DFT results

Formula	Symmetry	System	Method	Defect formation energy [eV]
Zr3PtN	Cmcm	neutral Zr vacancy (14-fold site), 30-atom cell, from the pure elements	DFT-r2SCAN	4.0